Mg1 Se2 Zn1 (R3m) (uniaxial strain ε = +3% along [0001]) was studied in DFT (PBEsol), where its lowest zone-centre optic mode frequency (negative when imaginary) equals 54.54 1/cm.
Within RPBE, an isolated sheet of Cu1 O2 Sn1 (strained +0.8% along both in-plane axes) is found to have a lowest zone-centre optic mode frequency (negative when imaginary) of 147.4 1/cm.
Within rev-vdW-DF2, C1 Ge2 Si1 (P3m1) (at p = 1.5 GPa) is found to have a (V − V_0)/V_0 of -2.442 %.
Au1 Co1 Mg1 (Amm2) (at p = 10 GPa) was studied in DFT (PBEsol), where its total density of states (TDOS) at E_F equals 0.776 states/eV per atom, its degree of spin polarisation around E_F equals -54.04 % and its largest local spin magnetic moment μ_spin equals 1.472 μ_B.
Within DFT (PBE), an isolated sheet of Ge1 S1 (strained -1.2% along both in-plane axes) (remark: doubtful: it relaxed to a cell whose proportions differ from the given one's by over 8%) is found to have an E_vac − E_CBM of 3.38 eV.
Cu8 Hf1 Sc3 (R3m) was studied in PET-OMat-S (machine-learned potential), where its V/N equals 15.0 A^3/atom.
Within PET-OMat-S (machine-learned potential), ZrNbNi2Si4 (Pmmm) is found to have a formation energy per atom of -0.24 eV atom⁻¹.
Within MACE-MPA-0 (machine-learned potential), Pt1 Zn2 (Fm-3m) is found to have a formation energy per atom of -0.36 eV atom⁻¹.
Within DFT (PBE), Ga1 In1 O4 Zn1 (R3m) (under biaxial strain of +1.2% in the (0001) plane) is found to have a V/N of 12.5 A^3/atom.
As1 In2 P1 (P-4m2) ((001)-plane biaxial strain: +2.4%, cell clamped out of plane) was studied in PET-MAD-S 1.6+D3(BJ) (machine-learned potential), where its energy relative to the unstrained structure equals 12.35 meV/atom and its avg. in-plane stress (+ = tension) equals 2.950 GPa.
Within EAM (force field), Ni1 Pd1 (P-3m1) is found to have a C44 of 38.11 GPa, an isotropic Poisson ratio (VRH) of 0.355, a polycrystalline longitudinal sound velocity of 4.531 km s⁻¹, a polycrystalline transverse sound velocity of 2.150 km s⁻¹ and a θ_D from the mean sound velocity of 304.7 K.
Within r2SCAN+rVV10, Cu1 O4 Sn3 (P4mm) (at p = 6 GPa) is found to have a V/N of 14.5 A^3/atom.